Computed values

crystal  symmetry  system  method  EA [eV]
Al2Te5  C2/m  sheet, 1 layer  r2SCAN+D3(BJ)  3.55
Ba5Bi2O2(010)  C2/m  8.3 Å thick film  DFT-r2SCAN  2.20
Pb3SSeTe(100)  C2/m  19.5 Å thick film  DFT (LDA)  4.13
orthorhombic gadolinium nickelate(100)  -  8.2 Å thick film  DFT-PBEsol  5.50
HfSSe  C2/c  two-dimensional crystal, 2-layer  DFT (LDA)  5.36
Cl2CsCu2I(100)  P21/m  21.2 Å thick film  HSE12s  1.95
GaBNP  C2/m  sheet, 3 layers  rVV10  4.06
InGaAlP3  Cc  (010) surface, 17.8 Å film  DFT-r2SCAN  3.98
SrTiF6  Fm-3m  (110) surface, 9.1 Å film  DFT-PBEsol  4.81
Ba2FInO3(100)  P4/nmm  4.2 Å thick film  DFT-HSE06  2.39
HfTe  -  (11-20)-oriented slab, ≈7 Å thick, Te → Se substitution at the outermost Te sites  DFT-r2SCAN  3.44
I6InY  -  two-dimensional crystal  r2SCAN+D3(BJ)  4.61
barite-type ClO4Tl(001)  -  11.2 Å thick film  DFT-PBEsol  2.61
rubidium hexabromotellurate(101)  I4/m  18.6 Å thick film  DFT (LDA)  4.16
BrI2Na3(100)  Immm  11.0 Å thick film  DFT-PBEsol  2.38
Cl2Cs2F4Rh(100)  I4/mmm  3.5 Å thick film  HSE03  5.18